## Cu1 Ir2 Zn1 (space group P4mm, #99)
DFT (PBEsol) results
bulk modulus: 220 GPa

## LaY4Au5 (space group P4/mmm)
PET-OMat-S (machine-learned potential) results
bulk modulus: 78 GPa

## Co6 Li1 Ni2 Zr6 (space group Immm, #71)
PET-OMat-S (machine-learned potential) results
bulk modulus: 134 GPa

## Fe2Pt2Pd5 (space group C2/m)
MACE-MPA-0 (machine-learned potential) results
bulk modulus: 181 GPa

## Cu6 Lu1 O8 (space group Fm-3m, #225)
HSE06 hybrid DFT results
bulk modulus: 143 GPa

## Co1 Ga3 Ni1 Ru1 (space group I4/mmm, #139)
PET-OMat-S (machine-learned potential) results
bulk modulus: 171 GPa

## Ni5 Pd7 (space group C2/m, #12)
MEAM (force field) results
bulk modulus: 188 GPa

## B2 YRh (space group Pm-3m)
r2SCAN meta-GGA results
bulk modulus: 117 GPa

## Ir5 Nb4 (space group I4/mmm, #139)
MACE-MPA-0 (machine-learned potential) results
bulk modulus: 272 GPa

## As1 N1 O1 (space group Cc, #9)
DFT (PBEsol) results
bulk modulus: 39 GPa

## ordered MnAl0.5Ga0.5Ge (space group Imma, #74)
PET-OMat-S (machine-learned potential) results
bulk modulus: 114 GPa

## PdRh3Ni (space group Cm)
SevenNet-l3i5 (machine-learned potential) results
bulk modulus: 239 GPa

## Cd1 Hg6 S4 Se1 Te2 (space group Cm, #8)
DFT (PBEsol) results
bulk modulus: 50 GPa

## Ti6VCrMn8 (space group I4/mmm)
DFT (PBEsol) results
bulk modulus: 217 GPa

## N2 Sn3 Y6 (space group I4/mmm, #139)
SevenNet-0 (machine-learned potential) results
bulk modulus: 70 GPa

## Co1 Ti5 (space group P63/mmc, #194)
DFT (PBEsol) results
bulk modulus: 132 GPa

## LaFeAl4 (space group Pmma)
SevenNet-l3i5 (machine-learned potential) results
bulk modulus: 86 GPa

## Sc2 Te3 (space group R-3c, #167)
PET-OMat-S (machine-learned potential) results
bulk modulus: 49 GPa

## In4 Ni15 Sn1 (space group P4/mmm, #123)
DFT (PBEsol) results
bulk modulus: 181 GPa

## Al2 Co1 Ta1 (space group P4/mmm, #123)
DFT (PBEsol) results
bulk modulus: 178 GPa

## Ga1 Ir2 Ti1 (space group I4/mmm, #139)
r2SCAN meta-GGA results
bulk modulus: 252 GPa

## Pt3ZnSb2 (space group Cmcm)
DFT (PBEsol) results
bulk modulus: 138 GPa

## CaF2-type CoSi2
DFT (PBEsol) results
bulk modulus: 196 GPa
experimental value: CoSi2 (Fm-3m): bulk modulus = 158 GPa (298 K, 660 A film on Si(100), from fitted C11 and C12, Brillouin scattering)

## Pu4SbP3 (space group Pm-3m)
PET-OMat-S (machine-learned potential) results
bulk modulus: 68 GPa